Relaxed structures from a DFT study of Si on Hf's site near the interface of monoclinic HfO2(001) on amorphous SiO2

They can include metastable forms and reference structures, such as a clean host or a free molecule. Learned potentials proposed many of the starting structures, and made any amorphous part.

A periodic cell (Hf49O178Si40, charge +1, net moment 1 μB), relaxed in r2SCAN:
267
Lattice="11.4649 0 0 0.1224 11.5557 0 0 0 26.6217" pbc="T T T"
O 10.485 1.836 0.13
O 0.531 4.084 0.077
O 2.875 8.654 0.098
O 7.927 8.815 0.115
O 3.44 11.328 0.111
O 1.19 6.736 0.244
O 6.143 4.169 0.336
O 2.778 2.303 0.528
O 9.618 5.302 0.531
O 0.577 9.305 0.532
O 7.445 0.245 0.64
Hf 5.676 11.389 0.657
O 5.462 7.011 0.753
Hf 3.55 6.784 0.925
Hf 9.98 9.014 0.985
Hf 0.773 2.235 1.241
Hf 7.75 4.495 1.273
Hf 9.113 0.788 1.421
Hf 4.702 3.194 1.393
Hf 0.111 5.587 1.6
Hf 2.385 10.096 1.566
Hf 6.803 8.001 1.691
O 1.17 0.312 1.802
O 8.288 2.686 1.844
O 3.585 4.917 1.772
O 5.819 9.733 1.901
O 10.61 7.356 2.032
O 5.444 1.453 2.386
O 10.109 10.692 2.427
O 7.724 6.173 2.492
O 0.88 3.776 2.565
O 3.254 8.343 2.584
O 8.589 8.678 2.743
O 10.793 1.749 2.766
O 3.815 10.96 2.819
O 6.272 4.026 2.857
O 1.614 6.264 2.894
O 3.502 2.854 3.235
O 10.28 5.112 3.246
O 8.115 0.559 3.31
O 1.217 9.733 3.304
O 5.858 7.582 3.514
Hf 7.113 2.291 3.704
Hf 2.591 4.62 3.717
Hf 9.463 6.973 3.728
Hf 0.299 11.553 3.674
Hf 4.801 9.348 3.765
Hf 3.943 1.06 4.033
Hf 8.631 10.304 4.118
Hf 10.822 3.358 4.169
Hf 6.286 5.694 4.191
Hf 1.739 7.936 4.158
O 1.901 0.787 4.434
O 4.285 5.399 4.51
O 6.614 10.043 4.484
O 8.818 3.034 4.552
O 11.191 7.561 4.609
O 5.829 1.316 5.069
O 1.265 3.648 5.119
O 10.507 10.553 5.085
O 8.185 5.935 5.154
O 3.612 8.258 5.184
O 11.107 1.476 5.371
O 6.561 3.788 5.424
O 8.901 8.393 5.396
O 4.333 10.728 5.384
O 2.033 6.09 5.496
O 3.554 2.064 5.904
O 10.456 4.402 5.989
O 1.33 8.985 5.978
O 8.234 11.307 5.963
O 5.92 6.587 6.089
Hf 1.558 1.739 6.287
Hf 6.237 10.973 6.323
Hf 8.436 4.061 6.38
Hf 3.904 6.354 6.412
Hf 10.805 8.64 6.363
Hf 9.843 0.441 6.745
Hf 5.273 2.753 6.727
Hf 0.72 5.071 6.809
Hf 7.665 7.349 6.813
Hf 3.082 9.672 6.761
O 6.643 9.115 7.115
O 2.111 11.461 7.095
O 8.925 2.268 7.207
O 4.296 4.525 7.174
O 11.297 6.88 7.288
O 6.166 1.063 7.716
O 1.587 3.355 7.723
O 10.831 10.294 7.694
O 8.523 5.653 7.832
O 3.945 7.967 7.79
O 0.047 1.281 7.971
O 6.938 3.638 8.044
O 9.304 8.208 8.035
O 4.736 10.54 7.975
O 2.41 5.899 8.174
O 4.19 2.417 8.528
O 8.778 0.126 8.563
O 1.983 9.321 8.599
O 11.089 4.721 8.659
O 6.617 7.046 8.737
Hf 1.051 11.15 8.921
Hf 7.816 1.895 8.981
Hf 3.266 4.164 9.015
Hf 5.632 8.818 8.952
Hf 10.191 6.546 9.092
Hf 4.654 0.623 9.334
Hf 0.066 2.876 9.33
Hf 2.409 7.568 9.44
Hf 9.355 9.859 9.363
Hf 7.044 5.195 9.479
O 2.664 0.262 9.744
O 7.352 9.61 9.695
O 9.575 2.46 9.929
O 4.955 4.983 9.882
O 0.485 7.143 9.971
O 1.906 3.162 10.299
O 11.256 10.129 10.259
O 6.48 0.878 10.372
O 4.294 7.698 10.429
O 8.913 5.439 10.497
O 5.104 10.212 10.544
O 0.43 1.003 10.58
O 7.254 3.334 10.6
O 9.637 7.993 10.683
O 4.198 1.778 11.048
O 2.553 5.376 10.988
O 8.971 10.994 11.132
O 2.073 8.855 11.184
O 11.315 3.793 11.257
O 6.636 6.129 11.535
Hf 2.294 1.241 11.599
Hf 9.139 3.606 11.636
Hf 7.069 10.5 11.608
Si 1.393 4.308 11.703
Hf 4.675 5.981 11.652
Hf 11.502 8.389 11.707
Hf 10.598 0.053 11.889
Hf 5.936 2.191 12.018
Hf 3.928 9.499 11.993
Hf 8.403 7.035 12.294
O 7.538 8.752 12.288
O 3.037 11.144 12.358
O 4.873 3.991 12.566
O 2.331 3.223 12.713
O 9.634 1.708 12.846
O 1.605 7.482 12.791
O 10.947 9.917 12.787
O 7.266 0.643 12.916
O 0.797 5.144 13.043
O 10.506 7.093 13.033
O 7.577 3.094 13.09
O 9.57 4.824 13.129
O 4.149 7.717 13.078
O 5.509 10.366 13.125
O 0.729 0.718 13.184
O 4.859 1.389 13.547
Si 3.576 3.899 13.561
O 3.347 5.528 13.641
Si 8.231 1.722 13.696
Si 10.853 5.615 13.707
Si 2.825 7.066 13.781
O 8.094 6.894 14.243
Si 5.225 11.515 14.269
O 1.623 9.907 14.356
Si 0.893 11.384 14.538
O 3.705 3.294 15.006
O 4.001 10.9 15.112
O 10.857 11.122 15.149
O 8.178 1.703 15.314
O 10.967 5.416 15.32
O 2.423 7.532 15.264
O 6.218 0.12 15.425
O 9.043 9.089 15.402
Si 8.351 7.621 15.646
O 1.661 0.537 15.71
Si 1.633 8.91 15.654
O 11.546 8.699 15.998
Si 10.353 9.814 15.995
Si 6.855 1.345 16.249
Si 2.999 11.188 16.33
O 5.889 2.665 16.354
Si 4.509 3.522 16.4
O 6.959 7.793 16.42
O 4.678 5.13 16.535
O 9.261 6.758 16.688
O 2.412 9.736 16.814
Si 10.547 5.811 16.866
O 3.596 0.408 17.534
O 3.495 3.036 17.548
O 0.332 6.606 17.503
O 4.691 7.677 17.517
O 10.081 10.294 17.494
O 7.172 0.807 17.74
Si 6.195 8.287 17.736
Si 4.288 6.12 17.776
O 6.404 9.877 17.831
O 10.242 4.643 18.004
O 2.74 6.021 18.152
Si 3.144 1.714 18.395
O 1.57 1.59 18.686
Si 7.028 11.075 18.726
Si 1.31 6.392 18.767
O 5.159 5.551 19.009
Si 10.038 10.575 19.075
O 6.708 7.671 19.158
O 10.761 0.349 19.406
O 8.455 10.72 19.433
Si 10.795 4.37 19.55
O 1.384 7.733 19.642
O 4.032 1.778 19.725
O 0.724 5.191 19.674
Si 0.415 1.432 19.815
O 5.893 11.327 19.849
O 11.087 2.825 19.873
O 10.759 9.365 19.886
Si 6.182 6.362 19.95
O 7.41 5.397 20.278
Si 0.739 8.927 20.493
O 1.817 10.147 20.463
Si 4.839 0.775 20.699
O 9.818 4.832 20.767
O 1.166 1.011 21.212
O 5.391 6.719 21.33
O 5.916 1.643 21.527
Si 8.386 4.976 21.486
O 3.672 0.018 21.57
Si 2.192 11.255 21.6
O 5.245 4.118 21.949
O 0.544 8.494 22.05
O 7.799 3.572 22.125
Si 6.302 2.958 22.361
Si 5.04 5.638 22.482
O 8.366 6.168 22.621
O 1.712 10.617 23.039
O 3.566 5.768 23.077
Si 0.745 9.335 23.416
O 6.044 5.831 23.739
O 6.091 2.463 23.906
Si 7.443 6.586 23.911
O 10.776 9.808 23.975
O 7.155 8.146 24.22
O 10.12 0.7 24.354
O 11.223 2.99 24.44
O 1.741 4.634 24.387
Si 3.249 5.156 24.55
O 8.276 10.406 24.517
O 3.541 1.437 24.603
O 1.328 8.397 24.605
O 10.756 5.519 24.778
Si 9.803 10.762 24.82
Si 4.836 2.424 24.904
O 4.187 3.892 24.959
Si 0.352 4.354 25.083
Si 11.083 1.614 25.225
O 8.171 6 25.242
Si 7.277 9.379 25.283
O 1.123 1.078 25.691
O 3.46 6.231 25.684
O 5.94 10.162 25.715
Si 9.687 6.207 25.77
Si 2.759 1.1 25.987
O 10.139 7.716 26.026
Si 1.374 8.216 26.204
O 5.23 1.823 26.383
O 9.964 10.762 26.444

A periodic cell (Hf49O178Si40, charge +1, net moment 1 μB), relaxed in r2SCAN:
267
Lattice="11.4649 0 0 0.1224 11.5557 0 0 0 26.6217" pbc="T T T"
O 10.493 1.833 0.127
O 0.545 4.074 0.071
O 2.886 8.641 0.097
O 7.937 8.808 0.118
O 3.446 11.316 0.102
O 1.198 6.726 0.241
O 6.15 4.156 0.329
O 2.786 2.289 0.52
O 9.632 5.288 0.534
O 0.586 9.295 0.526
O 7.449 0.236 0.641
O 5.475 6.997 0.745
Hf 5.679 11.381 0.662
Hf 3.563 6.77 0.924
Hf 9.991 9 0.985
Hf 0.782 2.221 1.236
Hf 7.758 4.48 1.266
Hf 9.122 0.773 1.417
Hf 4.71 3.181 1.385
Hf 0.124 5.572 1.597
Hf 2.395 10.084 1.56
Hf 6.815 7.984 1.688
O 1.178 0.298 1.795
O 8.296 2.672 1.837
O 3.596 4.903 1.77
O 5.832 9.716 1.899
O 10.623 7.343 2.032
O 5.452 1.439 2.374
O 10.119 10.676 2.426
O 7.736 6.155 2.491
O 0.891 3.76 2.561
O 3.264 8.327 2.578
O 8.601 8.658 2.742
O 10.802 1.735 2.76
O 6.28 4.011 2.85
O 3.831 10.945 2.805
O 1.627 6.245 2.892
O 3.512 2.837 3.23
O 10.295 5.096 3.244
O 8.126 0.542 3.307
O 1.229 9.716 3.296
O 5.863 7.559 3.507
Hf 7.124 2.276 3.698
Hf 2.6 4.599 3.716
Hf 9.474 6.952 3.724
Hf 0.311 11.537 3.666
Hf 4.809 9.328 3.756
Hf 3.956 1.042 4.026
Hf 8.643 10.285 4.111
Hf 10.831 3.341 4.166
Hf 6.294 5.674 4.188
Hf 1.748 7.918 4.151
O 1.915 0.769 4.425
O 8.828 3.026 4.54
O 4.295 5.372 4.513
O 6.627 10.012 4.478
O 11.202 7.532 4.607
O 5.84 1.295 5.052
O 1.276 3.626 5.117
O 10.521 10.529 5.076
O 8.195 5.912 5.154
O 3.621 8.233 5.177
O 11.119 1.451 5.357
O 6.571 3.767 5.417
O 8.914 8.367 5.399
O 4.343 10.705 5.371
O 2.044 6.065 5.5
O 3.567 2.042 5.905
O 10.469 4.379 5.993
O 1.336 8.959 5.963
O 8.247 11.277 5.957
O 5.931 6.569 6.085
Hf 1.57 1.714 6.28
Hf 6.25 10.941 6.311
Hf 8.444 4.049 6.376
Hf 3.914 6.325 6.414
Hf 10.817 8.605 6.362
Hf 9.867 0.404 6.724
Hf 5.288 2.732 6.724
Hf 3.088 9.643 6.747
Hf 0.734 5.046 6.815
Hf 7.676 7.326 6.813
O 6.66 9.09 7.127
O 2.112 11.429 7.076
O 8.938 2.233 7.166
O 4.319 4.505 7.187
O 11.306 6.854 7.297
O 6.18 1.035 7.681
O 1.602 3.33 7.721
O 10.843 10.261 7.681
O 8.536 5.636 7.838
O 3.953 7.941 7.785
O 0.061 1.257 7.954
O 6.96 3.621 8.033
O 9.311 8.181 8.045
O 4.744 10.5 7.956
O 2.421 5.871 8.181
O 4.217 2.388 8.54
O 8.804 0.09 8.552
O 1.975 9.281 8.569
O 11.11 4.694 8.676
O 6.612 7.013 8.736
Hf 7.868 1.868 8.928
Hf 1.035 11.101 8.897
Hf 3.289 4.142 9.033
Hf 5.621 8.776 8.955
Hf 10.196 6.512 9.102
Hf 4.665 0.576 9.296
Hf 0.118 2.847 9.329
Hf 2.407 7.546 9.44
Hf 9.339 9.82 9.372
Hf 7.029 5.188 9.5
O 2.668 0.198 9.708
O 7.343 9.564 9.715
O 9.614 2.457 9.901
O 4.979 4.9 9.927
O 0.483 7.106 9.985
O 6.531 0.837 10.281
O 1.974 3.062 10.287
O 11.229 10.09 10.252
O 4.263 7.644 10.442
O 0.412 0.942 10.548
O 8.925 5.402 10.519
O 5.098 10.179 10.526
O 7.293 3.287 10.557
O 9.616 7.963 10.704
O 2.58 5.281 10.984
O 4.26 1.621 11.069
O 2.048 8.848 11.158
O 8.93 10.973 11.153
O 11.405 3.727 11.289
Hf 2.265 1.175 11.533
Hf 9.226 3.598 11.627
O 6.638 6.099 11.556
Hf 7.027 10.49 11.604
Hf 11.51 8.332 11.722
Hf 6.06 2.224 11.819
Si 1.484 4.235 11.787
Hf 4.625 5.914 11.75
Hf 10.703 11.552 11.879
Hf 3.863 9.494 11.956
Hf 8.361 7.038 12.305
O 7.469 8.756 12.336
O 2.96 11.123 12.388
O 4.929 3.871 12.524
O 2.407 3.049 12.72
O 9.591 1.654 12.82
O 1.652 7.475 12.809
O 10.915 9.861 12.78
O 7.148 0.744 12.89
O 7.598 3.145 13.035
O 10.534 7.004 13.024
O 0.89 5.074 13.104
O 4.19 7.882 13.136
O 5.421 10.595 13.064
O 0.663 0.695 13.174
O 9.673 4.703 13.178
Si 3.845 3.183 13.542
O 3.515 5.601 13.509
O 4.598 1.637 13.58
Si 8.2 1.768 13.669
Si 10.926 5.55 13.731
Si 2.926 7.062 13.797
Si 4.953 0.116 14.237
O 8.09 6.848 14.248
O 1.588 9.918 14.365
Si 0.824 11.376 14.537
O 3.654 3.445 15.083
O 3.898 11.025 15.089
O 10.792 11.084 15.139
O 8.15 1.758 15.285
O 11.009 5.386 15.348
O 2.449 7.547 15.267
O 6.076 0.351 15.354
O 9.04 9.026 15.413
O 1.548 0.564 15.726
Si 8.342 7.563 15.662
Si 1.641 8.911 15.651
O 0.091 8.683 16.012
Si 10.34 9.769 16.002
Si 6.814 1.481 16.227
O 5.91 2.836 16.348
Si 2.913 11.254 16.341
Si 4.508 3.67 16.439
O 6.958 7.76 16.451
O 4.687 5.267 16.573
O 9.244 6.685 16.692
O 2.402 9.774 16.809
Si 10.552 5.772 16.88
O 3.534 0.503 17.511
O 0.304 6.601 17.531
O 10.06 10.25 17.5
O 3.544 3.146 17.613
O 4.69 7.791 17.568
O 7.126 0.883 17.692
Si 6.22 8.339 17.75
Si 4.28 6.235 17.817
O 6.478 9.926 17.774
O 10.255 4.605 18.021
O 2.735 6.112 18.183
Si 3.139 1.807 18.405
O 1.564 1.724 18.694
Si 7.033 11.145 18.686
Si 1.286 6.406 18.789
O 5.147 5.654 19.049
Si 10.038 10.616 19.063
O 6.72 7.753 19.193
O 10.81 0.372 19.33
O 8.461 10.842 19.411
Si 10.799 4.369 19.574
O 4.019 1.805 19.74
O 0.74 5.173 19.681
O 1.309 7.745 19.664
Si 0.422 1.466 19.817
O 5.878 11.357 19.796
O 11.052 2.828 19.947
O 10.72 9.424 19.932
Si 6.197 6.436 19.98
O 7.419 5.452 20.279
Si 0.7 8.951 20.513
O 1.808 10.144 20.467
Si 4.837 0.787 20.684
O 9.822 4.874 20.774
O 1.176 1.01 21.199
O 5.426 6.764 21.379
O 5.92 1.648 21.511
Si 8.387 5 21.485
O 3.68 0.011 21.554
Si 2.198 11.253 21.595
O 5.252 4.137 21.932
O 7.798 3.586 22.1
O 0.522 8.509 22.067
Si 6.303 2.969 22.343
Si 5.054 5.649 22.492
O 8.367 6.171 22.64
O 1.722 10.623 23.04
O 3.575 5.772 23.077
Si 0.753 9.344 23.429
O 6.049 5.808 23.761
O 6.09 2.47 23.887
Si 7.442 6.575 23.931
O 10.793 9.817 24.004
O 7.15 8.135 24.234
O 10.11 0.702 24.359
O 11.237 2.982 24.433
O 1.743 4.639 24.376
Si 3.253 5.152 24.545
O 8.281 10.395 24.52
O 3.546 1.426 24.592
O 1.343 8.394 24.603
O 10.756 5.506 24.776
Si 9.803 10.764 24.831
Si 4.84 2.416 24.892
O 4.183 3.881 24.953
Si 0.36 4.347 25.078
Si 11.088 1.61 25.222
O 8.172 5.99 25.262
Si 7.28 9.371 25.29
O 1.127 1.066 25.684
O 3.467 6.221 25.684
O 5.944 10.154 25.719
Si 9.694 6.195 25.774
Si 2.766 1.088 25.977
O 10.146 7.705 26.027
Si 1.385 8.205 26.201
O 5.237 1.813 26.37
O 9.965 10.762 26.455

A periodic cell (Hf49O178Si40, charge +2), relaxed in r2SCAN:
267
Lattice="11.4649 0 0 0.1224 11.5557 0 0 0 26.6217" pbc="T T T"
O 10.493 1.83 0.125
O 0.548 4.068 0.071
O 2.893 8.633 0.107
O 7.941 8.806 0.119
O 3.444 11.307 0.108
O 1.203 6.723 0.24
O 6.145 4.145 0.322
O 2.793 2.278 0.53
O 9.643 5.284 0.543
O 0.594 9.292 0.533
O 7.453 0.226 0.65
Hf 5.684 11.373 0.65
O 5.48 6.977 0.768
Hf 3.565 6.762 0.925
Hf 9.997 8.998 0.979
Hf 0.785 2.218 1.229
Hf 7.756 4.48 1.251
Hf 9.129 0.771 1.411
Hf 4.711 3.174 1.378
Hf 0.132 5.571 1.591
Hf 2.4 10.079 1.565
Hf 6.821 7.986 1.684
O 1.18 0.29 1.801
O 8.295 2.671 1.83
O 3.59 4.891 1.772
O 5.825 9.709 1.897
O 10.632 7.343 2.033
O 5.459 1.44 2.379
O 10.129 10.675 2.434
O 7.747 6.153 2.489
O 0.901 3.758 2.561
O 3.271 8.325 2.594
O 8.607 8.66 2.741
O 10.807 1.736 2.756
O 6.286 4.017 2.841
O 3.835 10.946 2.814
O 1.634 6.251 2.894
O 3.527 2.836 3.249
O 8.14 0.544 3.313
O 10.311 5.099 3.251
O 1.245 9.716 3.326
O 5.884 7.566 3.52
Hf 7.127 2.274 3.68
Hf 2.608 4.598 3.707
Hf 9.483 6.952 3.714
Hf 0.316 11.534 3.661
Hf 4.815 9.324 3.754
Hf 3.962 1.037 4.026
Hf 8.655 10.285 4.106
Hf 10.841 3.336 4.153
Hf 6.306 5.674 4.173
Hf 1.757 7.91 4.16
O 1.921 0.775 4.428
O 8.833 3.032 4.531
O 4.304 5.388 4.501
O 6.635 10.027 4.471
O 11.209 7.545 4.61
O 5.847 1.291 5.055
O 1.283 3.612 5.122
O 10.536 10.518 5.09
O 8.204 5.911 5.152
O 3.633 8.226 5.193
O 11.122 1.446 5.352
O 6.573 3.766 5.406
O 8.915 8.365 5.397
O 4.341 10.689 5.383
O 2.048 6.053 5.495
O 3.577 2.008 5.939
O 10.476 4.373 5.992
O 1.358 8.907 6.034
O 8.261 11.271 5.963
O 5.944 6.559 6.093
Hf 1.575 1.701 6.275
Hf 6.26 10.951 6.294
Hf 8.452 4.051 6.351
Hf 3.928 6.332 6.392
Hf 10.822 8.605 6.359
Hf 9.882 0.406 6.715
Hf 5.3 2.736 6.71
Hf 0.739 5.037 6.795
Hf 7.685 7.331 6.798
Hf 3.109 9.633 6.768
O 6.66 9.09 7.116
O 2.078 11.381 7.06
O 8.946 2.236 7.156
O 4.304 4.501 7.165
O 11.296 6.837 7.288
O 6.197 1.04 7.679
O 1.618 3.333 7.725
O 10.864 10.26 7.701
O 8.544 5.644 7.835
O 3.967 7.924 7.809
O 0.071 1.266 7.95
O 6.973 3.634 8.019
O 9.324 8.19 8.045
O 4.754 10.51 7.951
O 2.417 5.883 8.172
O 8.83 0.107 8.552
O 4.284 2.425 8.566
O 11.125 4.7 8.68
O 6.628 7.029 8.751
O 2.072 9.298 8.752
Hf 7.882 1.881 8.911
Hf 5.643 8.794 8.937
Hf 1.053 11.104 8.899
Hf 3.288 4.132 9.004
Hf 10.201 6.505 9.076
Hf 4.686 0.586 9.277
Hf 0.127 2.848 9.323
Hf 9.366 9.843 9.348
Hf 7.047 5.191 9.469
Hf 2.423 7.471 9.455
O 2.666 0.342 9.609
O 7.373 9.601 9.686
O 9.62 2.469 9.9
O 4.973 4.933 9.904
O 0.468 7.17 9.985
O 6.557 0.855 10.28
O 1.983 3.073 10.293
O 11.263 10.075 10.284
O 0.414 0.951 10.546
O 7.29 3.305 10.548
O 8.925 5.41 10.509
O 4.261 7.697 10.498
O 5.14 10.209 10.501
O 9.567 7.975 10.719
O 2.562 5.316 10.942
O 4.278 1.581 11.089
O 8.96 10.99 11.141
O 11.406 3.739 11.289
Hf 2.28 1.185 11.501
Hf 9.227 3.616 11.617
O 6.633 6.087 11.565
O 2.066 8.509 11.587
Hf 7.064 10.533 11.564
Hf 4.64 5.892 11.717
Hf 11.349 8.344 11.726
Hf 6.075 2.236 11.811
Si 1.476 4.262 11.777
Hf 10.598 0.028 11.895
Hf 4.02 9.499 12.001
O 2.82 10.958 12.116
Hf 8.302 7.052 12.323
O 7.386 8.766 12.306
O 4.922 3.867 12.504
O 1.71 7.475 12.587
O 2.394 3.076 12.711
O 9.599 1.661 12.831
O 10.859 9.878 12.799
O 7.151 0.754 12.894
O 7.603 3.151 13.03
O 0.886 5.147 13.076
O 10.5 7.031 13.066
O 5.403 10.648 13.053
O 0.704 0.691 13.18
O 9.671 4.715 13.173
O 4.199 7.895 13.218
Si 3.829 3.202 13.535
O 3.486 5.587 13.458
O 4.551 1.641 13.578
Si 8.204 1.778 13.677
Si 10.914 5.56 13.741
Si 2.943 7.044 13.78
Si 4.942 0.152 14.256
O 8.045 6.879 14.254
O 1.548 9.899 14.336
Si 0.807 11.368 14.543
O 3.86 11.028 15.038
O 3.664 3.483 15.072
O 10.762 11.105 15.121
O 2.287 7.488 15.172
O 8.141 1.759 15.29
O 6.057 0.365 15.371
O 11.01 5.382 15.35
O 8.998 9.055 15.418
Si 1.582 8.894 15.625
Si 8.32 7.583 15.675
O 1.525 0.517 15.753
O 11.506 8.712 16.018
Si 10.296 9.806 16.007
Si 6.813 1.49 16.247
O 5.908 2.843 16.349
Si 2.908 11.212 16.334
Si 4.502 3.67 16.447
O 6.942 7.754 16.471
O 4.682 5.264 16.599
O 9.249 6.702 16.671
O 2.422 9.708 16.757
Si 10.551 5.785 16.884
O 3.534 0.456 17.5
O 0.305 6.62 17.522
O 10.034 10.301 17.499
O 3.523 3.105 17.585
O 4.677 7.791 17.578
O 7.118 0.882 17.705
Si 4.275 6.235 17.842
Si 6.205 8.343 17.769
O 6.467 9.93 17.773
O 10.25 4.624 18.022
O 2.725 6.108 18.178
Si 3.131 1.768 18.392
O 1.558 1.673 18.683
Si 7.022 11.14 18.7
Si 1.281 6.422 18.789
O 5.138 5.662 19.076
Si 10.023 10.626 19.076
O 6.706 7.764 19.21
O 10.786 0.381 19.361
O 8.446 10.834 19.426
Si 10.797 4.38 19.576
O 4.017 1.786 19.719
O 0.728 5.198 19.683
O 1.319 7.765 19.654
Si 0.419 1.465 19.822
O 5.865 11.342 19.805
O 11.072 2.841 19.927
O 10.717 9.42 19.913
Si 6.194 6.445 20.003
O 7.421 5.465 20.29
Si 0.697 8.961 20.509
O 1.795 10.163 20.467
Si 4.828 0.783 20.688
O 9.819 4.867 20.778
O 1.173 1.025 21.208
O 5.431 6.773 21.404
O 5.913 1.652 21.501
Si 8.386 4.996 21.493
O 3.672 0.02 21.564
Si 2.189 11.264 21.602
O 5.253 4.14 21.935
O 7.796 3.579 22.098
O 0.52 8.515 22.062
Si 6.3 2.967 22.34
Si 5.056 5.648 22.505
O 8.371 6.156 22.659
O 1.714 10.628 23.044
O 3.576 5.77 23.087
Si 0.754 9.342 23.428
O 6.049 5.795 23.778
O 6.086 2.461 23.883
Si 7.442 6.561 23.944
O 10.792 9.805 24.011
O 7.156 8.124 24.239
O 10.116 0.695 24.358
O 11.24 2.977 24.431
O 1.743 4.641 24.38
Si 3.255 5.144 24.549
O 8.283 10.393 24.523
O 3.545 1.413 24.595
O 1.351 8.396 24.605
O 10.753 5.5 24.779
Si 9.806 10.759 24.831
Si 4.839 2.406 24.889
O 4.177 3.868 24.961
Si 0.36 4.342 25.075
Si 11.09 1.606 25.219
O 8.168 5.983 25.284
Si 7.285 9.364 25.286
O 1.128 1.067 25.696
O 3.476 6.21 25.692
O 5.947 10.145 25.718
Si 9.696 6.189 25.779
Si 2.768 1.079 25.98
O 10.15 7.699 26.032
Si 1.392 8.204 26.201
O 5.239 1.8 26.369
O 9.968 10.761 26.458
